PET-OMat-S (machine-learned potential) predicts that TiNb2Ga [P4/mmm] (remark: doubtful: the cell is unstable against strain in DFT) has an elastic stiffness constant C11 of 140.4 GPa, an elastic stiffness constant C12 of 166.2 GPa, an elastic stiffness constant C13 of 97.92 GPa, an elastic stiffness constant C33 of 189.3 GPa and an elastic stiffness constant C44 of 50.48 GPa.
DFT-r2SCAN predicts that Zr4GaSnN2 [P-6m2] has a lattice parameter a of 3.281 Å, a c lattice constant of 14.31 Å, a crystallographic density Dx of 7.233 g/cc and a nearest-neighbor distance averaged over all atoms of 2.453 Å.
DFT-HSE06 predicts that Hf2ZnGa [Amm2] has a near-Fermi-level density of states (DOS, window half-width ≈ 0.2 eV) of 0.490 states/eV per atom and a ⟨vF⟩ of 5.955 10⁵ m/s.
DD-r²SCANH+SOC predicts that PbZn5S4Te2 [Cm] (on the lattice of HgZn5S4Te2) has a calculated E_gap of 2.29 eV.
DFT-HSE06 predicts that Au2ZnSiSe2S2 [C2] (on the lattice of Ag2ZnSiSe2S2) (remark: doubtful: this method may have relaxed the cell to another structure than the given one) has a calculated direct gap Eg,dir of 2.649 eV.
DFT-PBEsol gives SrRuO4F [C2/m] a minimum optical phonon frequency ω_min at the Γ point (imaginary modes negative) of 26.60 cm^-1.
DFT-HSE06 predicts that CaCuSb [P63/mmc] (on the lattice of CaCuAs) (remark: without LO-TO splitting) has a highest Γ-point phonon frequency of 277 cm^-1.
DFT-r2SCAN predicts that PtAg3 [Pm-3m] (+1% biaxial strain in the (111) plane) has a lattice parameter a of 4.066 Å, a crystallographic density Dx of 12.82 g/cc, a nearest-neighbor distance averaged over all atoms of 2.857 Å, a minimum first-shell distance around Pt of 2.857 Å, a maximum distance from Pt to its first-shell neighbors of 2.893 Å and a strain component in the direction normal to (111) of -0.915 %.